Computed values

h-BN in #194, point defect Al_{B}, at the measured lattice, charge -1, spin 1/2, about Cs symmetry, nucleus: N with 2 B at 1.41 Å and 1 Al at 1.79 Å, 3.34 Å from the atom with the most spin by hybrid DFT (HSE06) (remark: this charge is never the stable one) => p-orbital spin population in the atom's PAW sphere 0.030 electrons
non-crystalline GeS₂, one NH3 molecule by rev-vdW-DF2 on r2SCAN+rVV10 geometries (remark: not checked against measurements; a learned potential made the glass) => dissolution energy at the most favourable site (referenced to the free gas, negative for binding, 5-cell median) -1.07 eV
α-cristobalite SiO2(101) with 4.9 single silanols per nm², band of the O-H stretch of hydrogen-bonded OH bonded to Si (one mode per cell) at the reacting site after the step Hf-O-H* + Zr(NMe2)4 → Hf-O-Zr(NMe2)3* + HNMe2 (earlier: HfCl4 binds at O-H and loses Cl as HCl, then H2O replaces the grafted group's Cl with OH, releasing HCl (three times)), 1.6 nm² cell by r2SCAN+rVV10 (remark: the product may have lower forms) => mean bond distance of the stretching bonds 1.062 Å, Cartesian interatomic force constant along the bond 16.1 eV/Å², H-bond contact distance between H and N 1.56 Å
amorphous Ga₂O₃ (a-Ga₂O₃), Ga atom (bonded to 4 O; 2.74 Å from the defect) at an O vacancy (charge 0; the missing O was bonded to 3 Ga; nearest metals Ga at 1.6 Å, Ga at 1.6 Å, Ga at 2.7 Å, Ga at 3.1 Å and Ga at 3.6 Å) by DFT (r2SCAN) (remark: not checked against measurements; a learned potential made the glass; with the core hole its sign may differ) => Ga 1s binding energy shift without final-state effects, relative to the Ga average in the defect-free film 0.51 eV, initial-state gallium 1s core-electron binding energy minus that of the same atom without the defect 0.21 eV